Computed values

formula & functional & remark & result \\
\hline
Pb on Ga's site in free-standing monolayer GaS & r2SCAN+rVV10 & a lower bound, as the guest's own compounds aren't counted; not checked against measurements & ΔE_f, neutral charge state, Ga-rich, Pb supplied by fcc Pb 2.31 eV; ΔE_f, neutral charge state, S-rich, Pb supplied by fcc Pb 0.85 eV \\
an adatom of Ni on free-standing monolayer MoS2 (2H) under 4% biaxial tension & r2SCAN+rVV10 & not checked against measurements & ΔH_f(q = 0) vs fcc Ni 1.41 eV \\